DFT results

We ran vdW-DF-cx on AsTe (P21/m) and found that its density is 6.36 g/cm³, its energy above competing phases is 34 meV/atom and its states at Fermi level is 0.33 per eV per atom.